Within r²SCAN, Ag solute atom in the Σ9 (221)/[1-10] symmetric tilt GB of face-centred cubic Cu (solute replacing Cu at 0.5 Å from the GB plane, coverage of 1 atom per 0.77 nm²) (remark: this method missed its lab check) is found to have an impurity segregation energy with respect to the substitutional position in bulk Cu (negative = attractive) of -0.06 eV.
Within GGA-PBEsol, Co segregated to the coincidence interface between Cu(111) and C-terminated 3C-SiC(-1-1-1) (A = 0.72 nm² per solute, coincidence lattice of 13:9 surface meshes, azimuthal rotation 13.9°, SiC strained by -1.4% and -1.4%) (remark: not checked against measurements; an idealized interface, with no sites tried inside the SiC) is found to have a ΔE_seg for the most stable segregation site, bulk Cu substitutional reference (negative = attractive) of -0.14 eV.
Zr at the coincidence interface of Cu(111) with Ti-terminated TiN(111) (one solute atom per 0.66 nm², matched at 4:3 surface cells, rotated by 30°, TiN strained by -2.4% and -2.4%) was studied in GGA-PBEsol (remark: not checked against measurements; an idealized interface, with no sites tried inside the TiN), where its ΔE_seg for the most stable segregation site, bulk Cu substitutional reference (negative = attractive) equals -0.11 eV.
Within r²SCAN, manganese at the coincidence interface joining the (111) face of copper to the tantalum-terminated (0001) face of trigonal Ta2N (A = 0.72 nm² per solute, coincidence lattice of 13:9 surface meshes, azimuthal rotation 13.9°, Ta2N strained by -1.2% and -1.2%) (remark: not checked against measurements; an idealized interface, with no sites tried inside the Ta2N) is found to have a ΔE_seg for the most stable segregation site, bulk Cu substitutional reference (negative = attractive) of -0.09 eV.
Within GGA-PBEsol, interfacial In in the Cu(111)/TaN(111) coincidence cell (rocksalt TaN terminated by Ta) (A = 0.72 nm² per solute, coincidence lattice of 13:9 surface meshes, azimuthal rotation 13.9°, TaN strained by -2.3% and -2.3%) (remark: not checked against measurements; an idealized interface, with no sites tried inside the TaN; the partner has distorted) is found to have a ΔE_seg for the most stable segregation site, bulk Cu substitutional reference (negative = attractive) of -0.30 eV.
Within r²SCAN, Au dopant at the coincident-lattice interphase boundary between Cu(111) and body-centred cubic Ta(110) (substituting on the most compressed Cu site, one solute atom per 0.78 nm², matched at 14:10 surface cells, rotated by 10.2°, Ta strained by 3.1% and -2.7%) (remark: not checked against measurements; an idealized interface, with no sites tried inside the Ta) is found to have an impurity segregation energy with respect to the substitutional position in bulk Cu (negative = attractive) of 0.10 eV.